Al–vacancy complex (vacancy on an adjacent fourfold site) in 3 nm of HfO₂ atop 1.6 nm of SiO₂ in the presence of a +0.4 V dipole
functional: HSE06 trap levels in multiphonon rate equations with Poisson's equation
log10 of the threshold drift in mV: -0.383